r²SCAN gives tetragonal Ta<sub>5</sub>Ga<sub>2</sub>Al (space group I4/mcm) a cell volume per atom of 16.7 Å³/atom.

r2SCAN+rVV10 gives monoclinic K<sub>3</sub>CeHo<sub>2</sub>S<sub>6</sub> (space group C2/m) a cell volume per atom of 26.1 Å³/atom.

r²SCAN predicts that tetragonal BaMoCoP<sub>2</sub> (space group I-4m2) has a cell volume per atom of 19.9 Å³/atom.

r2SCAN+rVV10 gives monoclinic NaNpI<sub>4</sub> (space group C2/m) a cell volume per atom of 40.8 Å³/atom.

r2SCAN+rVV10 predicts that rhombohedral YInSe<sub>3</sub> (space group R3m) has a cell volume per atom of 28.8 Å³/atom.

r2SCAN+rVV10 gives YHAt2 (space group P63/mmc) a cell volume per atom of 28.3 Å³/atom.

r²SCAN predicts that Mg2InN (space group R-3m) has a cell volume per atom of 16.9 Å³/atom.

r2SCAN+U gives monoclinic La<sub>2</sub>CuMnO<sub>6</sub> (space group C2/m) a cell volume per atom of 11.8 Å³/atom.

r²SCAN gives monoclinic LaAgW<sub>2</sub>O<sub>8</sub> (silver lanthanum tungstate) (space group C2/m) a cell volume per atom of 13.8 Å³/atom.

r2SCAN+rVV10 gives rhombohedral KIn<sub>2</sub>NpCl<sub>6</sub> (space group R3) a cell volume per atom of 31.6 Å³/atom.

r2SCAN+rVV10 gives Cs2CeY2S6 (space group C2/m) a cell volume per atom of 31.3 Å³/atom.

r2SCAN+U gives tetragonal NpMo<sub>2</sub>O<sub>6</sub> (space group P4<sub>2</sub>/mnm) a cell volume per atom of 12.8 Å³/atom.

r²SCAN predicts that trigonal CaYNi<sub>2</sub>As<sub>2</sub> (space group P-3m1) has a cell volume per atom of 18.7 Å³/atom.

r²SCAN predicts that SrAg3Pd4O12 (space group Im-3) has a cell volume per atom of 11.4 Å³/atom.

r²SCAN predicts that BiOs2O6 (space group C2/c) has a cell volume per atom of 11.9 Å³/atom.

r2SCAN+U gives monoclinic NaMn(SO<sub>4</sub>)<sub>2</sub> (space group C2/m) a cell volume per atom of 12.2 Å³/atom.

r²SCAN gives tetragonal PdPt<sub>9</sub>In<sub>2</sub> (space group P4/mmm) a cell volume per atom of 15.8 Å³/atom.

r²SCAN predicts that monoclinic La<sub>3</sub>AlGe (space group C2/m) has a cell volume per atom of 30.5 Å³/atom.

r²SCAN predicts that Pd4AgAl (space group P4/mmm) has a cell volume per atom of 15.0 Å³/atom.

r2SCAN+U gives tetragonal MgGaTiO<sub>4</sub> (space group P4<sub>1</sub>22) a cell volume per atom of 10.6 Å³/atom.

r2SCAN+rVV10 gives orthorhombic Ba<sub>3</sub>Pd<sub>2</sub>As<sub>3</sub> (space group Cmcm) a cell volume per atom of 27.1 Å³/atom.

r²SCAN gives tetragonal BaPdZnSi<sub>2</sub> (space group I-4m2) a cell volume per atom of 20.0 Å³/atom.

r²SCAN predicts that tetragonal RhIrTaO<sub>6</sub> (space group P4<sub>2</sub>nm) has a cell volume per atom of 11.0 Å³/atom.

r²SCAN predicts that SrIr2Al9 (space group I41/amd) has a cell volume per atom of 16.9 Å³/atom.